Simulation summary

Task: estimate the rev-vdW-DF2 result for an ordered monolayer of the alcohol C4H10O (R-OH → RO* + H*, R = butyl, H* on a surface anion) on bare hexagonal La2O3(0001) (3.74 molecules per nm², 2 per cell) (remark: not checked against measurements; includes a rearrangement of the surface).
Answer: reaction energy per molecule (from the uncoated surface and the gas, negative if favourable) -1.43 eV and reaction energy per area (from the uncoated surface and the gas, negative if favourable) -5.3 eV/nm²

Q: What does r2SCAN give for Pᵢ in gallium(III) phosphide (charge -1, C2 symmetry, local vibrational mode: the 4th highest of 4 found about its light atoms, in a phonon gap)?
A: The share of the mode's kinetic energy (on the defect's P) is 0.21, the share of the mode's kinetic energy (on a P 2.12 Å from the defect's P) is 0.18, the share of the mode's kinetic energy (on a Ga 2.24 Å from the defect's P) is 0.11, the share of the mode's kinetic energy (on a nearby Ga, the higher in share of 2 such) is 0.10, the share of the mode's kinetic energy (on a Ga 2.29 Å from the defect's P) is 0.10 and the share of the mode's kinetic energy (on a nearby Ga, the lower in share of 2 such) is 0.08.

Q: What does r2SCAN give for an O atom (bonded to 1 In, 1 Ga and 2 Zn; 2.80 Å from the defect) at an O vacancy (charge +2; the missing O was bonded to 2 Ga and 1 Zn; nearest metals Ga at 1.4 Å, Zn at 2.2 Å, Ga at 2.5 Å, Zn at 2.7 Å and Zn at 2.8 Å) in a-InGaZnO (In:Ga:Zn = 2:1:3) (remark: such values missed their lab check; a learned potential made the glass; includes a lasting rearrangement of the glass)?
A: The quadrupole coupling C_Q of ¹⁷O is -3.29 MHz and the field-gradient asymmetry η is 0.31.

Task: estimate the RPBE//rev-vdW-DF2 result for the reaction MoH2Cp2* → MoHCp2* + H* on Mo(110) precovered with 1.7 (Cp) per nm² (slab cell with a surface area of 1.75 nm²).
Answer: energy of the transition state less that on the clean surface, both relative to the gas 1.16 eV

Task: estimate the r²SCAN-D4//ωB97X-D3(BJ) result for the gas-phase dissociative ionization e⁻ + W(CO)4(py) → W(CO)3(py)⁺ + CO + 2 e⁻ (py: pyridine) (remark: not checked against measurements).
Answer: thermochemical threshold energy at 0 K 8.98 eV

Task: estimate the r²SCAN+rVV10 result for polar Pca2₁ Hf₀.₅Zr₀.₅O₂ with anion-site N at 3.12% and charge-compensating O vacancies at 1.56% of the O sites (film constrained in plane to the (001) net of the polar phase, biaxially strained by -2%, own lowest-energy orientation, alloy modeled by one Hf₁₆Zr₁₆O₆₁N₂ SQS).
Answer: mean Bader charge of Hf 2.72 e, mean Bader charge of Zr 2.67 e, mean Bader charge of O -1.36 e and mean Bader charge of N -1.71 e

Q: What does HISS give for interstitial hydrogen in amorphous indium gallium oxide (In:Ga = 1:5) (N = 180 atoms, sample 3, EF − E_CBM = 0, with respect to ½H₂) (remark: a learned potential made the glass; not checked against measurements)?
A: The formation energy at the most stable site (charge -1, as a hydroxyl beside two trapped electrons) is 0.09 eV.

Task: estimate the HSE06 result for oxygen-vacancy–nitrogen complex near the interface of an amorphous La₂O₃ film on amorphous SiO₂ (1.8 angstroms inside the La₂O₃ (amorphous) from interface 1) (remark: one site in one model).
Answer: net spin moment (charge state +1) 0.00 μB, length of the N atom's shortest bond, to O (charge state +1) 1.465 Å and intrinsic atomic orbital (IAO) charge of the N atom (charge state +1) -0.49 e

Q: What does PBEsol + spin-orbit coupling + Landauer transport give for silicon at the Σ11 [1-10](332) symmetrical tilt grain boundary in body-centered cubic tungsten (occupying W lattice sites, 4.25 solutes per nm²) (remark: the same calculation in r2SCAN missed its lab check on pure metals' clean boundaries; may not be converged)?
A: The specific resistance added to the clean boundary's is -0.56 fΩ m², the specific resistance is 1.41 fΩ m², the mean electron reflection probability is 52.6 % and the Landauer conductance per area is 0.3731 ×10¹⁵ S/m².

Task: estimate the DD-RSH-CAM result for a vanadium-for-Al substitution in aluminium antimonide (remark: this method missed its lab check on levels).
Answer: emission width at 300 K (electron capture at charge 0) 0.23 eV

Q: What does r²SCAN-D4//ωB97X-D3(BJ) give for the reactant complex (RC) for the ligand-exchange reaction TaH₂Br₃ + AlH₃ → TaH₃Br₂ + AlH₂Br in the gas phase (singlet state) (remark: not checked against measurements)?
A: The enthalpy at 298 K relative to the separated reactants is -139.6 kJ/mol.

Task: estimate the TASK result for interstitial O near the interface of amorphous HfO2 on amorphous In2O3 (2.5 Å into the amorphous HfO2 from interface 1, bonded to 2 Hf + 1 O at charge +2, bonded to 3 Hf at charge -2) (remark: one site in one model; shallow levels aren't counted; includes a wider rearrangement of the stack; the defect moves or rebonds away from this site; its depth differs with its charge).
Answer: stable charge with the Fermi level at the VBM of amorphous In2O3 2 e and stable charge with the Fermi level at the CBM of amorphous In2O3 -2 e

Q: What does RPBE//rev-vdW-DF2 give for CHCCCC* → CHCCC* + C* on Al/Ru-terminated RuAl(110) (remark: not checked against measurements)?
A: The reaction energy (each species adsorbed separately) is -0.38 eV.

Task: estimate the LAK on r²SCAN geometries result for an O atom (bonded to 2 In and 2 Zn; 3.21 Å from the defect) at an O vacancy holding one H (charge -1; as H on metal; the missing O was bonded to 1 In, 1 Ga and 1 Zn; nearest metals Ga at 1.8 Å, Zn at 2.5 Å, In at 2.6 Å, Zn at 3.0 Å and In at 3.5 Å) in amorphous In-Ga-Zn oxide (In:Ga:Zn = 4:2:3) (remark: such values missed their lab check; a learned potential made the glass; it may ionize in a larger cell; metals trap two of the electrons, and in HSE06 such forms are almost never as stable as charge +1).
Answer: quadrupole coupling C_Q of ¹⁷O -2.35 MHz

Task: estimate the PW6B95-D3(BJ)//ωB97X-D3(BJ) result for the ligand-exchange pathway from Ga(CH₃)₃ + SiCl(CH₃)₃ to Ga(CH₃)₂Cl + Si(CH₃)₄ in the gas phase (remark: not checked against measurements).
Answer: activation enthalpy at 298 K (from separated reactants, singlet path) 119.3 kJ/mol

Task: estimate the HSE06 on r²SCAN+rVV10 geometries result for an antipolar o-ZrO₂ (100) film (Pbca, freestanding, 6 cation layers thick) (indexed in a 10.1 × 5.3 × 5.1 Å basis, double-sided NH₃ adsorption, 2 per side per 27 Å² cell) (remark: not checked against measurements; the bare film is only metastable; sensitive to the arrangement of H).
Answer: change in ionisation energy from the bare film (from the bulk band edge, mean of both faces) -3.20 eV